Calculated properties

DFT (r2SCAN) predicts that Li3AuSe2 (No. 72) has an electric field gradient Vzz at Se of 21.9 ×10²¹ V/m² and a η of the EFG at Se of 0.01. r²SCAN+U predicts that strontium manganese trioxide (SrMnO3) (No. 186) has a valence-band hole effective mass within the ab plane of 1.7 mₑ and a c-axis hole effective mass of 2.9 mₑ. DFT (r2SCAN) predicts that Co3VSe2S2 (No. 35) has a per-atom electron population of the occupied Co(3d) states of 7.7, an occupied Co 3d band centre relative to the VBM of -2.09 eV, a per-atom electron population of the occupied V(3d) states of 4.0, an occupied V 3d band centre relative to the VBM of -2.44 eV, a per-atom electron population of the occupied Se(4p) states of 4.6 and an occupied Se 4p band centre relative to the VBM of -3.54 eV. DFT (r2SCAN) predicts that FeAl5 (No. 51) has a ⟨ε2^inter⟩ (800–2500 nm) of 46. DFT (r2SCAN) predicts that YGaAl4 (No. 71) has a mean Bader charge on yttrium atoms of 1.38 e, a mean Bader charge on gallium atoms of -0.45 e and a mean Bader charge on aluminum atoms of -0.23 e. r²SCAN+rVV10 gives Ag2HgSnS4 (No. 31) a compression modulus of 59 GPa. r²SCAN+rVV10 gives NaBiHgCl6 (No. 163) a minimum mercury–chlorine bond distance d_min of 2.68 Å, a minimum bismuth–chlorine bond distance d_min of 2.72 Å and a minimum sodium–chlorine bond distance d_min of 2.81 Å. r²SCAN+rVV10 gives CsPaH2Cl8 (P-1) a mean Bader atomic volume of cesium of 37.5 Å^3, a mean Bader atomic volume of protactinium of 17.5 Å^3, a mean Bader atomic volume of hydrogen of 4.1 Å^3 and a mean Bader atomic volume of chlorine of 32.2 Å^3. DFT (r2SCAN) predicts that Cr6MnFe (No. 123) has an electric field gradient Vzz at Mn of -0.47 ×10²¹ V/m², a η of the EFG at Mn of 0.00, a Mn NQCC (absolute value) of 3.73 MHz, a frequency of the uppermost Mn NQR line of 1.12 MHz, an electric field gradient Vzz at Fe of -0.05 ×10²¹ V/m² and a η of the EFG at Fe of 0.00. r²SCAN+rVV10 gives CsKInCl3 (C2/m) a per-atom electron population of the occupied Cs(5p) states of 6.0, an occupied Cs 5p band centre relative to the VBM of -8.31 eV, a per-atom electron population of the occupied K(3p) states of 6.0, an occupied K 3p band centre relative to the VBM of -13.56 eV, a per-atom electron population of the occupied In(5s) states of 1.7 and an occupied In 5s band centre relative to the VBM of -3.03 eV. DFT (r2SCAN) gives Zr2VNi (No. 123) a maximum sphere-projected spin moment of 2.20 Bohr magnetons. DFT (r2SCAN) gives Sc3Cu2Au (No. 164) a per-atom electron population of the occupied Sc(3d) states of 1.9, an occupied Sc 3d band center relative to the Fermi level of -2.04 eV, a per-atom electron population of the occupied Cu(3d) states of 9.7, an occupied Cu 3d band center relative to the Fermi level of -3.24 eV, a per-atom electron population of the occupied Au(5d) states of 9.5 and an occupied Au 5d band center relative to the Fermi level of -5.49 eV. r²SCAN+U gives Na3CoSc3O8 (No. 166) a net magnetization of 0.00 Bohr magnetons per atom. DFT (r2SCAN) gives Zr2BC (No. 63) an electric field gradient Vzz at B of -0.54 ×10²¹ V/m², a η of the EFG at B of 0.22, a B NQCC (absolute value) of 0.526 MHz, a frequency of the uppermost B NQR line of 0.265 MHz, an electric field gradient Vzz at C of -0.74 ×10²¹ V/m² and a η of the EFG at C of 0.07. DFT (r2SCAN) predicts that TiMo4Al (No. 12) has a spectral reflectance R(λ) at 450 nm of 57 %, a spectral reflectance R(λ) at 550 nm of 56 %, a spectral reflectance R(λ) at 633 nm of 57 % and a spectral reflectance R(λ) at 650 nm of 57 %. DFT (r2SCAN) predicts that Sc2Hf2Zr (No. 166) has a spectral reflectance R(λ) at 450 nm of 46 %, a spectral reflectance R(λ) at 550 nm of 52 %, a spectral reflectance R(λ) at 633 nm of 55 % and a spectral reflectance R(λ) at 650 nm of 56 %. r²SCAN+U predicts that Rb2FeF5 (No. 62) has a maximum sphere-projected spin moment of 4.03 Bohr magnetons and an energy difference E_non-AM − EAM between the most stable non-altermagnetic and altermagnetic orders of -33 meV per magnetic atom. As measured, it has an ordered moment of 3.4 μB (for Fe, extrapolated to low temperature, non-collinear, neutron diffraction). DFT (r2SCAN) gives HfTiN2 (I41/amd) a mean Bader atomic volume of hafnium of 10.4 Å^3, a mean Bader atomic volume of titanium of 8.4 Å^3 and a mean Bader atomic volume of nitrogen of 11.9 Å^3. DFT (r2SCAN) predicts that Pb3RuO7 (No. 65) has a minimum ruthenium–oxygen bond distance d_min of 1.84 Å and a minimum lead–oxygen bond distance d_min of 2.15 Å. r²SCAN shifted to the HSE06 gap predicts that Ba3AgF7 (Cmcm) has a refractive index in the long-wavelength limit of 1.58, an electronic contribution to the dielectric constant of 2.50, a refractive index at a wavelength of 589 nm of 1.59, a long-wavelength refractive-index anisotropy of 0.018, a birefringence value (Δn) at λ = 589 nm of 0.019 and a V-number of 72. DFT (r2SCAN) gives Zr2FeCo (No. 123) an ε″ (interband, 0.5 eV) of 22, an ε″ (interband, 0.75 eV) of 17, an ε″ (interband, 1 eV) of 15, an ε″ (interband, 1.25 eV) of 16, an ε″ (interband, 1.5 eV) of 19 and an ε″ (interband, 2 eV) of 21. DFT (r2SCAN) predicts that A15 Zr3Au has a lightness in the CIE L*a*b* color space of 86, a CIE 1976 a* coordinate of -1, a CIE 1976 b* coordinate of 7 and a chroma C* of 7. DFT (r2SCAN) predicts that La2MnRh4Sb3 (No. 115) has a mean atomic volume of 21.0 A^3/atom. DFT (r2SCAN) gives K2Ca2WO6 (C2/m) a per-atom electron population of the occupied K(3p) states of 6.0, an occupied K 3p band centre relative to the VBM of -12.13 eV, a per-atom electron population of the occupied W(5d) states of 3.1, an occupied W 5d band centre relative to the VBM of -3.65 eV, a per-atom electron population of the occupied O(2p) states of 5.1 and an occupied O 2p band centre relative to the VBM of -1.62 eV.